Calculated properties

r2SCAN run on CoSi₂ (space group Fm3̄m), fluorite structure, (001)[100] shear, other stress components relaxed (remark: past the first instability in r2SCAN) finished: strain normal to the shear plane at 10.5% shear strain = -1.2 %, strain normal to the shear plane at 14% shear strain = -2.0 %, strain normal to the shear plane at 15.8% shear strain = -2.4 %, strain normal to the shear plane at 17.5% shear strain = -2.8 %, strain normal to the shear plane at 21% shear strain = -3.1 %, strain normal to the shear plane at 24.5% shear strain = -3.3 %
r2SCAN run on ZrB₂ (space group P6/mmm), structure type AlB₂, shear plane (112̄2), shear direction [112̄3̄], other σ_ij = 0 finished: strain normal to the shear plane at 1.4% shear strain = -0.1 %, strain normal to the shear plane at 3.5% shear strain = -0.1 %, strain normal to the shear plane at 7% shear strain = -0.2 %, strain normal to the shear plane at 10.5% shear strain = -0.2 %, strain normal to the shear plane at 14% shear strain = -0.2 %, strain normal to the shear plane at 17.5% shear strain = 0.0 %
r2SCAN run on AlN (space group P6₃mc), hexagonal wurtzite, hydrostatic pressure held at 4 GPa, shear in the (0001)[11̄00] system, other stresses kept at their hydrostatic values, stress and strain zeroed after pressurization finished: strain normal to the shear plane at 21% shear strain = 1.6 %, strain normal to the shear plane at 24.5% shear strain = 1.9 %, strain normal to the shear plane at 28% shear strain = 2.1 %, strain normal to the shear plane at 31.5% shear strain = 2.2 %
r2SCAN run on NiSi (space group Pnma), MnP structure with b < a < c, sheared on the (101) plane in the [010] direction, remaining stresses relaxed to zero (remark: past the peak, where the crystal may have given way) finished: strain normal to the shear plane at 11.8% shear strain = 2.8 %
r2SCAN run on GaN (space group P6₃mc), wurtzite, (0001)[11̄00] shear under constant 2 GPa hydrostatic tension, other stress components relaxed, stress and strain relative to the hydrostatic state finished: strain normal to the shear plane at 21% shear strain = 0.6 %, strain normal to the shear plane at 24.5% shear strain = 0.7 %, strain normal to the shear plane at 28% shear strain = 0.8 %, strain normal to the shear plane at 31.5% shear strain = 0.9 %, strain normal to the shear plane at 33.4% shear strain = 0.9 %, strain normal to the shear plane at 35% shear strain = 1.0 %
r2SCAN run on Si (space group Fd-3m), ordered alloy with Al on 1 of 16 Si sites, neutral Si15Al cell of symmetry F-43m, in shear on (111) along [11-2], other stresses relaxed finished: strain normal to the shear plane at 21% shear strain = -0.3 %, strain normal to the shear plane at 24.5% shear strain = -0.5 %, strain normal to the shear plane at 28% shear strain = -0.6 %, strain normal to the shear plane at 31.5% shear strain = -0.8 %, strain normal to the shear plane at 35% shear strain = -1.2 %, strain normal to the shear plane at 38.5% shear strain = -1.5 %
r2SCAN run on InP (space group F-43m), under a constant hydrostatic pressure of 8 GPa, in shear on (111) along [11-2], other stresses relaxed, stress and strain counted from the hydrostatic state finished: strain normal to the shear plane at 21% shear strain = -0.6 %, strain normal to the shear plane at 24.5% shear strain = -0.9 %, strain normal to the shear plane at 28% shear strain = -1.3 %, strain normal to the shear plane at 31.5% shear strain = -1.8 %, strain normal to the shear plane at 35% shear strain = -2.2 %
r2SCAN run on Mo (space group Im3̄m), sheared along [1̄1̄1] on the (112) plane with hydrostatic pressure held at 4 GPa, remaining stresses relaxed, stress and strain referenced to the hydrostatically compressed crystal finished: strain normal to the shear plane at 19.2% shear strain = 0.7 %, strain normal to the shear plane at 21% shear strain = 0.9 %
r2SCAN run on CdTe (space group F4̄3m), pure shear stress on the (111) plane in the [11̄0] direction finished: strain normal to the shear plane at 21% shear strain = -0.6 %, strain normal to the shear plane at 24.5% shear strain = -0.9 %, strain normal to the shear plane at 28% shear strain = -1.4 %, strain normal to the shear plane at 31.5% shear strain = -1.9 %, strain normal to the shear plane at 35% shear strain = -2.4 %, strain normal to the shear plane at 38.5% shear strain = -2.8 %
r2SCAN run on RuAl (space group Pm3̄m), pure shear stress on the (123) plane in the [1̄1̄1] direction (remark: past the first instability in r2SCAN) finished: strain normal to the shear plane at 21% shear strain = 3.0 %, strain normal to the shear plane at 24.5% shear strain = 3.6 %, strain normal to the shear plane at 26.2% shear strain = 4.0 %, strain normal to the shear plane at 28% shear strain = 4.4 %
r2SCAN run on Ge (space group Fd3̄m), ordered alloy with Mg substituting for 1 of 16 Ge atoms, electrically neutral F4̄3m cell of Ge₁₅Mg, shear loading along [112̄] on (111), fully relaxed apart from the imposed shear finished: strain normal to the shear plane at 21% shear strain = 0.0 %, strain normal to the shear plane at 24.5% shear strain = -0.1 %, strain normal to the shear plane at 25.8% shear strain = 0.0 %, strain normal to the shear plane at 28% shear strain = 0.0 %, strain normal to the shear plane at 31.5% shear strain = 0.0 %
r2SCAN run on TaN (space group P-6m2), WC-type structure, in shear on (0001) along [1-100], other stresses relaxed finished: strain normal to the shear plane at 17.5% shear strain = 1.3 %, strain normal to the shear plane at 19.2% shear strain = 1.4 %, strain normal to the shear plane at 21% shear strain = 1.5 %
r2SCAN run on Cu (space group Fm3̄m), pure shear stress on the (001) plane in the [110] direction finished: strain normal to the shear plane at 1.4% shear strain = 0.1 %, strain normal to the shear plane at 3.5% shear strain = 0.4 %, strain normal to the shear plane at 7% shear strain = 1.5 %, strain normal to the shear plane at 10.5% shear strain = 2.9 %, strain normal to the shear plane at 14% shear strain = 4.5 %